Relaxed structures from a DFT study of a P vacancy near the interface of Al2O3 on In-terminated InP(001)

They can include metastable forms and reference structures, such as a clean host or a free molecule. Learned potentials proposed many of the starting structures, and made any amorphous part.

A periodic cell (Al58H2In56O98P47, charge +1), relaxed in r2SCAN:
261
Lattice="11.8136 0 0 0 11.8136 0 0.3338 0.4991 31.6408" pbc="T T T"
In 0.511 0.133 0.06
In 8.975 3.03 0.124
O 7.877 10.844 0.112
In 2.748 3.283 0.212
In 11.498 6.272 0.161
In 6.048 0.033 0.42
In 8.907 9.216 0.888
In 2.932 9.075 0.995
P 4.511 4.744 1.546
P 7.403 1.767 1.701
P 10.267 4.628 1.696
P 1.54 1.696 1.834
P 1.349 7.396 1.843
P 7.302 7.477 1.777
P 10.637 10.765 1.853
P 4.544 10.627 2.048
In 5.885 3.267 3.133
In 8.953 0.289 3.189
In 11.802 3.181 3.17
In 3.068 6.071 3.206
In 8.837 6.082 3.252
In 0.034 9.093 3.302
In 2.967 0.309 3.397
In 5.969 8.981 3.375
P 1.536 4.612 4.666
P 10.356 7.569 4.726
P 7.496 10.563 4.696
P 4.535 1.771 4.752
P 10.354 1.76 4.753
P 7.356 4.639 4.756
P 4.412 7.575 4.804
P 1.547 10.522 4.813
In 0.09 6.113 6.143
In 5.992 0.217 6.178
In 11.818 0.211 6.176
In 2.993 3.199 6.19
In 8.848 3.182 6.217
In 8.92 9.079 6.206
In 5.932 6.132 6.257
In 3.006 9.076 6.313
P 1.552 1.675 7.663
P 7.42 1.69 7.722
P 4.444 4.628 7.736
P 10.376 4.698 7.664
P 1.495 7.553 7.75
P 7.435 7.62 7.705
P 4.502 10.595 7.715
P 10.383 10.551 7.702
In 11.632 2.946 8.941
In 3.026 0.247 9.214
In 8.886 0.189 9.178
In 5.941 3.161 9.205
In 3.072 6.174 9.191
In 8.923 6.165 9.195
In 5.968 9.105 9.179
In 11.842 9.08 9.195
P 7.43 4.686 10.632
P 1.504 10.582 10.638
P 10.368 1.679 10.686
P 4.359 1.841 10.697
P 10.487 7.522 10.693
P 4.502 7.611 10.688
P 7.429 10.561 10.687
In 2.737 3.539 11.94
In 5.941 0.33 12.107
In 8.928 3.257 12.115
In 0.265 5.99 12.104
In 8.956 9.048 12.132
In 2.958 9.083 12.094
In 11.893 0.235 12.187
In 5.994 6.139 12.184
P 1.512 1.877 13.525
P 4.432 4.664 13.55
P 4.471 10.567 13.467
P 7.461 1.787 13.562
P 10.454 4.658 13.605
P 1.534 7.626 13.624
P 7.508 7.596 13.646
P 10.359 10.565 13.614
In 3.042 0.319 14.858
In 6.001 9.194 14.97
In 8.916 0.312 15.071
In 5.916 3.193 15.052
In 3.039 6.148 15.075
In 11.768 9.031 15.121
In 11.837 3.186 15.189
In 8.998 6.106 15.166
P 1.427 10.78 16.317
P 4.639 1.484 16.439
P 4.627 7.621 16.455
P 7.292 10.778 16.467
P 7.439 4.588 16.596
P 1.579 4.707 16.582
P 10.405 1.649 16.667
P 10.52 7.46 16.748
In 2.979 9.171 17.437
In 8.835 9.129 17.549
In 3.037 2.932 17.656
In 6.344 6.437 17.957
In 0.337 0.413 18.187
In 8.826 2.994 18.169
O 1.492 7.993 18.33
In 6.038 0.345 18.467
In 0.577 6.156 18.492
O 7.306 8.117 18.595
O 1.493 2.027 18.776
O 7.764 1.406 19.141
O 4.421 3.322 19.145
H 9.568 4.091 19.278
O 2.638 10.189 19.293
O 8.594 10.258 19.354
O 4.297 0.686 19.744
O 3.293 5.977 19.663
Al 1.287 9.02 19.733
O 5.603 10.248 19.791
O 0.666 4.579 19.921
O 6.014 5.839 19.949
Al 7.116 9.301 19.917
Al 4.542 4.829 19.99
O 11.385 9.338 19.968
O 11.518 11.783 20.106
Al 1.085 2.901 20.243
Al 10.07 10.662 20.326
Al 3.946 10.852 20.319
O 11.724 6.943 20.62
Al 4.347 2.233 20.741
Al 7.925 1.417 20.958
O 11.365 2.461 21
O 6.213 2.177 21.117
Al 3.028 6.803 21.147
O 2.24 8.338 21.078
O 2.561 2.919 21.223
O 9.489 0.447 21.334
Al 0.397 5.485 21.405
O 7.115 8.236 21.378
Al 6.152 6.716 21.531
Al 10.931 8.332 21.484
O 4.707 4.017 21.576
O 9.532 9.541 21.598
O 8.49 3.057 21.695
Al 11.332 0.799 21.81
O 3.151 10.642 21.98
Al 10.215 3.252 22.134
Al 6.651 3.672 22.121
O 2.062 5.64 22.142
O 4.489 6.894 22.127
O 7.257 11.948 22.133
O 4.232 1.165 22.335
O 10.871 4.882 22.401
O 1.203 0.897 22.547
O 6.869 5.438 22.543
Al 3.02 4.062 22.589
O 9.825 7.38 22.618
Al 2.124 9.25 22.617
Al 8.432 8.565 22.674
O 0.304 9.058 22.66
Al 5.905 1.061 22.811
Al 8.903 11.516 23.013
Al 2.815 12.122 22.995
O 10.799 11.462 23.216
O 10.927 2.285 23.443
O 6.44 2.672 23.57
Al 10.187 6.018 23.648
O 1.562 3.711 23.761
O 2.841 8.09 23.778
O 4.103 4.727 23.873
O 8.5 9.979 23.857
Al 0.988 2.026 23.958
Al 3.772 6.546 23.976
O 7.57 7.701 24.017
Al 11.729 10.214 23.973
O 8.757 1.114 24.157
Al 7.155 6.017 24.247
O 1.747 10.324 24.229
O 8.869 5.189 24.444
O 2.743 1.212 24.544
O 6.084 0.429 24.584
O 11.666 6.351 24.591
Al 7.255 1.74 24.806
O 5.278 6.842 24.845
Al 1.128 5.092 24.867
Al 10.229 1.631 25.098
Al 2.361 8.963 25.246
Al 8.135 8.952 25.288
O 12.016 1.418 25.415
Al 4.987 4.512 25.382
O 6.721 4.751 25.416
O 2.565 5.943 25.384
O 10.954 9.556 25.408
O 6.326 9.563 25.582
O 9.403 7.584 25.755
Al 8.454 4.127 25.895
Al 11.323 7.757 25.871
O 10.151 3.312 25.978
Al 5.375 8.159 26.043
Al 3.649 1.369 26.061
O 4.571 2.932 26.134
Al 6.04 11.236 26.053
O 7.759 2.497 26.258
O 1.206 8.307 26.382
O 3.695 8.735 26.358
O 9.687 0.463 26.492
O 0.999 4.268 26.452
O 4.526 11.791 26.749
O 8.554 9.718 26.9
Al 10.23 10.513 26.882
Al 0.716 0.962 26.996
O 4.465 5.301 27.001
Al 2.585 5.071 27.139
Al 11.369 3.58 27.239
O 11.06 6.524 27.196
Al 9.295 6.637 27.235
O 6.531 7.448 27.242
O 12.028 11.161 27.238
O 2.356 1.423 27.311
O 8.61 5.041 27.439
O 6.897 12.078 27.408
Al 8.384 1.282 27.593
Al 2.569 8.07 27.743
Al 4.784 3.625 27.893
O 11.513 1.986 28.052
O 1.901 6.409 28.107
Al 5.525 6.312 28.254
Al 7.637 8.851 28.257
O 3.042 3.778 28.376
O 10.784 9.414 28.423
O 4.129 7.53 28.538
Al 5.354 12.146 28.53
O 4.86 2.056 28.63
O 6.13 4.613 28.643
Al 12.06 6.124 28.552
O 6.071 9.679 28.635
O 8.818 7.465 28.663
O 8.549 2.67 28.773
O 11.642 4.422 28.823
Al 0.387 10.35 28.767
Al 3.042 1.904 28.937
Al 7.859 4.249 28.903
O 1.978 9.508 28.854
O 9.188 12.113 29.038
O 3.658 11.932 29.343
Al 10.637 1.209 29.415
Al 5.15 8.542 29.567
Al 9.994 8.385 29.679
O 11.462 7.104 29.808
O 8.458 9.531 29.78
O 6.1 7.08 29.927
O 11.78 11.7 29.897
Al 2.999 10.486 29.97
Al 8.019 11.199 29.993
O 6.42 12.018 30.018
O 1.734 2.152 30.163
Al 0.549 3.485 30.17
O 8.107 4.829 30.614
O 10.901 2.466 30.731
O 4.152 9.359 30.717
H 4.304 2.976 30.898
O 1.26 4.725 31.209
O 10.35 8.41 31.441
O 2.097 10.823 31.437
In 6.784 6.205 31.637

A periodic cell (Al58H2In56O98P47, charge +3), relaxed in r2SCAN:
261
Lattice="11.8136 0 0 0 11.8136 0 0.3338 0.4991 31.6408" pbc="T T T"
In 0.518 0.13 0.036
In 8.975 3.01 0.081
In 11.518 6.251 0.13
O 7.874 10.856 0.099
In 2.751 3.271 0.152
In 6.039 0.04 0.39
In 8.904 9.215 0.833
In 2.941 9.067 0.976
P 4.509 4.744 1.498
P 7.403 1.767 1.67
P 10.27 4.617 1.655
P 7.302 7.484 1.741
P 1.548 1.705 1.8
P 1.353 7.389 1.816
P 10.631 10.768 1.811
P 4.549 10.629 2.023
In 8.953 0.29 3.134
In 11.804 3.181 3.112
In 5.881 3.272 3.067
In 3.083 6.073 3.148
In 8.856 6.093 3.178
In 11.842 9.093 3.233
In 2.981 0.329 3.336
In 5.981 8.987 3.328
P 1.542 4.619 4.612
P 4.546 1.781 4.709
P 10.359 1.765 4.708
P 7.375 4.644 4.676
P 10.352 7.584 4.678
P 1.54 10.546 4.733
P 7.501 10.573 4.661
P 4.418 7.58 4.76
In 0.091 6.119 6.049
In 6.004 0.233 6.118
In 11.822 0.213 6.101
In 2.989 3.201 6.11
In 8.848 3.197 6.136
In 5.98 6.14 6.151
In 3.01 9.13 6.199
In 8.928 9.094 6.152
P 1.561 1.68 7.613
P 4.492 4.617 7.646
P 10.372 4.728 7.602
P 1.466 7.622 7.649
P 7.436 1.709 7.67
P 7.433 7.637 7.655
P 4.508 10.603 7.656
P 10.386 10.574 7.659
In 11.549 2.888 8.79
In 3.311 6.447 8.823
In 3.004 0.217 9.136
In 8.9 0.221 9.125
In 6.003 3.205 9.146
In 8.903 6.168 9.124
In 5.987 9.141 9.121
In 11.859 9.138 9.148
P 4.499 1.718 10.594
P 7.455 4.703 10.607
P 10.383 7.643 10.624
P 1.506 10.605 10.62
P 7.442 10.588 10.629
P 10.376 1.716 10.656
P 4.51 7.643 10.65
In 11.862 0.233 12.14
In 6.016 0.269 12.12
In 8.907 3.25 12.095
In 6.039 6.182 12.114
In 2.961 9.112 12.053
In 8.89 9.137 12.134
In 3.3 2.947 12.404
In 11.548 6.471 12.508
P 4.461 10.571 13.461
P 1.436 1.833 13.601
P 7.461 1.802 13.573
P 4.535 4.742 13.602
P 7.478 7.631 13.631
P 10.343 10.615 13.603
P 10.352 4.641 13.695
P 1.553 7.71 13.67
In 3.029 0.264 14.916
In 5.996 9.223 14.99
In 8.908 0.335 15.102
In 5.983 3.213 15.137
In 3.026 6.16 15.101
In 8.939 6.197 15.247
In 11.701 9.101 15.178
In 11.809 3.233 15.298
P 4.68 1.443 16.424
P 1.401 10.793 16.36
P 4.61 7.645 16.459
P 7.29 10.794 16.485
P 1.67 4.658 16.6
P 10.396 1.653 16.713
P 7.459 4.614 16.665
P 10.529 7.497 16.756
In 2.982 9.208 17.471
In 8.842 9.14 17.567
In 3.071 2.815 17.684
In 6.326 6.46 17.977
In 0.329 0.4 18.251
In 8.846 3.004 18.253
O 1.491 8.006 18.324
In 6.058 0.324 18.517
O 7.283 8.143 18.588
In 1.16 6.03 18.683
O 1.484 2.023 18.806
O 7.774 1.402 19.161
O 4.395 3.354 19.158
H 9.573 4.12 19.337
O 2.599 10.219 19.303
O 8.573 10.271 19.367
O 4.283 0.706 19.733
O 3.175 5.981 19.714
Al 1.255 9.007 19.756
O 5.584 10.263 19.789
O 5.914 5.899 19.948
Al 7.102 9.308 19.931
O 0.668 4.533 20.02
Al 4.489 4.844 20.027
O 11.351 9.32 19.952
O 11.513 11.764 20.149
Al 1.081 2.852 20.31
Al 10.054 10.655 20.349
Al 3.921 10.873 20.331
O 11.861 6.97 20.699
Al 4.351 2.238 20.769
Al 7.916 1.41 20.986
O 11.335 2.439 21.012
O 6.208 2.187 21.115
O 2.279 8.381 21.079
Al 2.994 6.829 21.247
O 2.569 2.897 21.258
O 9.474 0.434 21.357
O 7.103 8.238 21.379
Al 0.387 5.479 21.484
Al 10.942 8.322 21.497
O 4.689 4.023 21.59
Al 6.141 6.726 21.554
O 9.529 9.527 21.606
O 8.479 3.049 21.71
Al 11.304 0.797 21.864
O 3.149 10.659 21.989
Al 6.655 3.664 22.14
O 4.482 6.876 22.147
O 7.236 11.938 22.138
Al 10.199 3.244 22.155
O 2.066 5.628 22.204
O 4.234 1.158 22.339
O 10.845 4.872 22.43
O 6.863 5.432 22.536
O 1.193 0.893 22.558
Al 3.015 4.043 22.632
O 9.826 7.367 22.611
Al 2.125 9.273 22.633
Al 8.432 8.555 22.678
O 0.309 9.088 22.651
Al 5.896 1.043 22.84
Al 8.884 11.508 23.037
Al 2.811 12.128 23.006
O 10.778 11.457 23.25
O 10.917 2.256 23.442
O 6.426 2.66 23.582
Al 10.166 6.024 23.673
O 1.545 3.701 23.775
O 2.83 8.079 23.774
O 4.101 4.708 23.901
O 8.488 9.966 23.861
Al 0.986 2.015 23.98
Al 3.755 6.527 24.023
O 7.567 7.686 24.008
Al 11.728 10.214 23.988
O 8.735 1.112 24.166
O 1.751 10.325 24.239
Al 7.137 6.009 24.254
O 8.853 5.176 24.446
O 2.741 1.217 24.549
O 6.071 0.418 24.596
O 11.664 6.349 24.589
Al 7.237 1.734 24.832
O 5.281 6.837 24.846
Al 1.116 5.088 24.882
Al 10.219 1.61 25.105
Al 8.128 8.936 25.291
Al 2.359 8.955 25.251
O 12.008 1.406 25.424
Al 4.993 4.471 25.396
O 6.717 4.733 25.418
O 2.555 5.938 25.395
O 10.95 9.543 25.411
O 6.325 9.549 25.58
O 9.4 7.566 25.741
Al 8.451 4.115 25.895
Al 11.322 7.751 25.873
O 10.146 3.298 25.971
Al 5.375 8.15 26.047
Al 3.648 1.348 26.07
O 4.58 2.901 26.146
Al 6.037 11.215 26.06
O 7.752 2.492 26.278
O 1.204 8.297 26.384
O 3.694 8.722 26.356
O 9.679 0.449 26.493
O 0.996 4.256 26.46
O 4.52 11.767 26.755
O 8.551 9.699 26.903
Al 10.223 10.501 26.885
Al 0.713 0.948 27.002
O 4.464 5.277 26.999
Al 2.585 5.054 27.149
Al 11.36 3.566 27.237
O 11.057 6.512 27.186
Al 9.292 6.624 27.228
O 6.537 7.433 27.236
O 12.024 11.147 27.233
O 2.353 1.409 27.314
O 8.611 5.028 27.436
O 6.894 12.067 27.404
Al 8.38 1.27 27.599
Al 2.567 8.054 27.742
Al 4.785 3.608 27.904
O 11.512 1.976 28.055
O 1.901 6.394 28.11
Al 5.528 6.298 28.246
Al 7.638 8.831 28.259
O 3.042 3.762 28.386
O 10.779 9.402 28.42
Al 12.057 6.109 28.538
O 4.132 7.515 28.529
Al 5.347 12.129 28.523
O 4.86 2.039 28.638
O 6.13 4.6 28.646
O 6.076 9.67 28.627
O 8.82 7.45 28.659
O 8.558 2.656 28.791
O 11.626 4.412 28.819
Al 0.386 10.333 28.76
Al 3.043 1.884 28.935
Al 7.86 4.237 28.895
O 1.976 9.491 28.85
O 9.185 12.092 29.03
O 3.652 11.92 29.342
Al 10.631 1.191 29.409
Al 5.15 8.533 29.554
Al 10 8.365 29.672
O 11.467 7.097 29.79
O 8.459 9.511 29.795
O 6.107 7.077 29.911
O 11.78 11.687 29.887
Al 2.994 10.472 29.961
Al 8.011 11.183 29.98
O 6.414 12.001 30.005
O 1.741 2.147 30.166
Al 0.545 3.473 30.152
O 8.113 4.829 30.601
O 10.909 2.446 30.728
O 4.153 9.348 30.706
H 4.34 2.941 30.904
O 1.262 4.719 31.184
O 10.362 8.387 31.436
O 2.096 10.811 31.433
In 6.795 6.203 31.609

A periodic cell (Al58H2In56O98P47, charge +2, net moment 1 μB), relaxed in r2SCAN:
261
Lattice="11.8136 0 0 0 11.8136 0 0.3338 0.4991 31.6408" pbc="T T T"
In 0.519 0.128 0.051
In 8.981 3.02 0.105
In 11.51 6.265 0.147
O 7.883 10.849 0.108
In 2.756 3.277 0.185
In 6.051 0.037 0.408
In 8.914 9.218 0.869
In 2.943 9.069 0.989
P 4.516 4.745 1.521
P 7.409 1.769 1.686
P 10.274 4.625 1.675
P 1.549 1.701 1.817
P 1.354 7.394 1.831
P 7.307 7.482 1.757
P 10.641 10.77 1.835
P 4.551 10.629 2.034
In 11.811 3.185 3.14
In 5.891 3.273 3.101
In 8.96 0.295 3.163
In 3.08 6.071 3.175
In 8.852 6.091 3.213
In 5.982 8.987 3.35
In 0.039 9.097 3.27
In 2.981 0.321 3.366
P 1.544 4.62 4.64
P 4.548 1.779 4.727
P 10.365 1.768 4.729
P 7.379 4.642 4.715
P 10.359 7.581 4.699
P 7.505 10.571 4.675
P 4.42 7.579 4.776
P 1.548 10.541 4.774
In 6.007 0.23 6.144
In 11.828 0.223 6.14
In 2.997 3.2 6.147
In 0.093 6.121 6.095
In 8.866 3.196 6.181
In 5.967 6.141 6.193
In 3.015 9.105 6.248
In 8.931 9.092 6.176
P 1.564 1.684 7.638
P 10.391 4.717 7.64
P 7.439 1.704 7.688
P 4.487 4.621 7.674
P 1.483 7.596 7.694
P 7.439 7.634 7.673
P 4.513 10.6 7.674
P 10.391 10.57 7.676
In 11.641 2.955 8.902
In 3.214 6.319 8.98
In 8.905 0.218 9.146
In 8.912 6.166 9.148
In 5.985 9.131 9.142
In 3.028 0.234 9.162
In 5.98 3.179 9.168
In 11.862 9.125 9.168
P 4.45 1.764 10.634
P 7.444 4.7 10.612
P 10.407 7.618 10.643
P 1.507 10.611 10.626
P 7.435 10.592 10.648
P 10.38 1.711 10.667
P 4.511 7.637 10.662
In 5.979 0.304 12.116
In 2.978 3.272 12.089
In 8.912 3.254 12.098
In 6.017 6.167 12.14
In 2.959 9.106 12.059
In 8.904 9.117 12.133
In 11.873 0.248 12.164
In 11.718 6.314 12.371
P 4.465 10.569 13.458
P 7.463 1.798 13.567
P 1.473 1.854 13.57
P 4.492 4.699 13.555
P 7.483 7.622 13.63
P 10.345 10.606 13.6
P 10.373 4.646 13.675
P 1.552 7.695 13.661
In 3.04 0.296 14.875
In 5.996 9.214 14.979
In 8.908 0.326 15.09
In 5.945 3.205 15.084
In 3.057 6.156 15.063
In 11.813 3.197 15.245
In 8.964 6.192 15.219
In 11.704 9.079 15.154
P 1.404 10.8 16.328
P 4.683 1.44 16.422
P 4.608 7.643 16.461
P 7.292 10.783 16.48
P 1.675 4.648 16.56
P 7.446 4.605 16.623
P 10.394 1.65 16.703
P 10.537 7.488 16.753
In 2.968 9.211 17.449
In 8.843 9.127 17.552
In 3.068 2.819 17.662
In 6.334 6.447 17.956
In 0.331 0.397 18.227
In 8.824 3.001 18.212
O 1.498 7.991 18.325
In 6.055 0.315 18.494
In 1.174 6.007 18.637
O 7.293 8.124 18.588
O 1.488 2.018 18.801
O 7.764 1.397 19.155
O 4.387 3.342 19.157
H 9.539 4.093 19.332
O 2.597 10.207 19.3
O 8.577 10.257 19.364
O 4.29 0.693 19.74
O 3.176 5.971 19.708
Al 1.258 8.991 19.753
O 5.584 10.245 19.787
O 5.917 5.892 19.94
Al 7.103 9.296 19.92
O 0.669 4.536 20.007
Al 4.493 4.836 20.016
O 11.357 9.319 19.959
O 11.512 11.764 20.135
Al 1.084 2.853 20.297
Al 10.056 10.648 20.338
Al 3.923 10.858 20.322
O 11.863 6.977 20.71
Al 4.35 2.232 20.759
Al 7.918 1.409 20.974
O 11.345 2.438 21.017
O 6.209 2.186 21.118
O 2.285 8.377 21.083
Al 2.995 6.821 21.237
O 2.567 2.894 21.256
O 9.477 0.434 21.351
O 7.107 8.232 21.378
Al 0.39 5.479 21.469
Al 6.141 6.72 21.542
Al 10.946 8.324 21.502
O 4.69 4.023 21.586
O 9.533 9.531 21.611
O 8.482 3.046 21.712
Al 11.312 0.785 21.842
O 3.153 10.658 21.99
Al 6.658 3.663 22.136
O 4.483 6.873 22.143
O 7.241 11.941 22.138
Al 10.204 3.24 22.154
O 2.068 5.624 22.201
O 4.235 1.167 22.343
O 10.85 4.871 22.423
O 6.865 5.432 22.535
O 1.194 0.889 22.559
Al 3.019 4.04 22.626
O 9.827 7.369 22.617
Al 2.129 9.271 22.633
Al 8.432 8.556 22.676
O 0.312 9.086 22.659
Al 5.9 1.049 22.833
Al 8.89 11.507 23.029
Al 2.815 12.131 23.003
O 10.784 11.459 23.244
O 10.919 2.269 23.454
O 6.431 2.663 23.582
Al 10.172 6.018 23.667
O 1.551 3.698 23.778
O 2.835 8.078 23.777
O 4.104 4.706 23.899
O 8.489 9.968 23.862
Al 0.98 2.014 23.976
Al 3.758 6.526 24.015
O 7.569 7.688 24.012
Al 11.731 10.217 23.989
O 8.742 1.108 24.167
O 1.753 10.322 24.245
Al 7.141 6.009 24.252
O 8.857 5.177 24.447
O 6.075 0.42 24.595
O 2.741 1.213 24.551
O 11.664 6.344 24.594
Al 7.244 1.732 24.826
O 5.28 6.837 24.846
Al 1.12 5.084 24.881
Al 10.222 1.614 25.107
Al 8.13 8.938 25.291
Al 2.359 8.952 25.253
O 12.01 1.402 25.426
Al 4.994 4.474 25.397
O 6.719 4.737 25.419
O 2.557 5.936 25.395
O 10.952 9.544 25.414
O 6.325 9.55 25.582
O 9.402 7.569 25.749
Al 8.452 4.117 25.899
Al 11.322 7.749 25.876
O 10.148 3.3 25.98
Al 5.375 8.149 26.048
Al 3.648 1.348 26.071
O 4.58 2.903 26.148
Al 6.039 11.219 26.061
O 7.755 2.491 26.273
O 1.204 8.295 26.387
O 3.694 8.72 26.361
O 9.681 0.45 26.496
O 0.997 4.255 26.462
O 4.523 11.769 26.756
O 8.551 9.702 26.903
Al 10.225 10.501 26.888
Al 0.715 0.948 27.005
O 4.464 5.279 27.002
Al 11.363 3.566 27.244
Al 2.585 5.054 27.151
O 11.058 6.512 27.194
Al 9.293 6.626 27.234
O 6.534 7.433 27.24
O 12.026 11.147 27.24
O 2.355 1.407 27.318
O 8.61 5.03 27.44
O 6.896 12.067 27.409
Al 8.382 1.271 27.601
Al 2.567 8.054 27.746
Al 4.786 3.607 27.906
O 11.513 1.974 28.058
O 1.9 6.394 28.113
Al 5.527 6.298 28.252
Al 7.635 8.836 28.259
O 3.043 3.762 28.386
O 10.78 9.403 28.424
Al 12.057 6.11 28.549
O 4.13 7.513 28.536
Al 5.352 12.126 28.531
O 4.861 2.038 28.641
O 6.13 4.6 28.648
O 6.068 9.669 28.627
O 8.818 7.453 28.663
O 8.553 2.658 28.786
O 11.634 4.41 28.826
Al 0.386 10.334 28.768
Al 3.044 1.884 28.942
Al 7.861 4.238 28.903
O 1.976 9.491 28.856
O 9.189 12.098 29.037
O 3.656 11.916 29.346
Al 10.637 1.194 29.418
Al 5.149 8.53 29.561
Al 9.994 8.372 29.678
O 11.46 7.095 29.801
O 8.454 9.516 29.788
O 6.106 7.074 29.918
O 11.782 11.687 29.896
Al 2.996 10.47 29.969
Al 8.019 11.187 29.991
O 6.42 12.001 30.015
O 1.738 2.141 30.167
Al 0.551 3.474 30.166
O 8.114 4.828 30.608
O 10.908 2.451 30.733
O 4.152 9.344 30.713
H 4.325 2.955 30.902
O 1.266 4.718 31.199
O 10.361 8.404 31.439
O 2.099 10.811 31.439
In 6.796 6.204 31.624
